Computed values

NaLiCdO2 (space group C2/m), biaxially strained by +1.5% in the (001) plane / r2SCAN+D3(BJ) / calculated energy band gap: 1.54 eV
Sc6Al2O (space group Fm-3m) / GGA-PBEsol / calculated energy band gap: 0.00 eV
Ga2NSb (space group Pmc2_1), under 2 GPa pressure / LDA / calculated energy band gap: 0.00 eV
ordered Ta1.5Nb0.5W (space group Cmm2) / HSE / calculated energy band gap: 0.00 eV
ScCoNiB2 (space group I-4m2), using the YCoNiB2 cell parameters / AM05 / calculated energy band gap: 0.00 eV
Sc6Co3NiZn2 (space group I4mm) / r²SCAN / calculated energy band gap: 0.00 eV
Ba2LaNbO6 (space group I4/m), +1.6% axial strain in the [100] direction / r2SCAN+rVV10 / calculated energy band gap: 3.56 eV
Ba2VSbO6 (space group Fm-3m) / SCAN (remark: doubtful: the run may have ended in a false, metastable or unconverged electronic or spin state) / calculated energy band gap: 0.00 eV
ZrMoGe4 (space group Cmmm) / LAK / calculated energy band gap: 0.00 eV
FrCsKLaI6 (space group F-43m) / PBE0 / calculated energy band gap: 5.18 eV
NbRhPtAg (space group I-4m2) / HSE / calculated energy band gap: 0.00 eV
ordered Mg0.2Cd0.4Hg0.4Se (space group I-4m2) / optB86b-vdW (remark: doubtful: the gap is so narrow that the bands may be crossed or inverted) / calculated energy band gap: 0.06 eV